DFT results

HSE06 gives CuAg7P4 (space group P-43m, No. 215) an electronic density of states near the Fermi level (within about 0.4 eV) of 0.369 states/eV per atom, a maximum zone-centre vibrational frequency of the computational cell of 265.0 cm^-1 and a formation energy referenced to the Fm-3m phases of Cu2P and Ag2P of 19.92 meV/atom.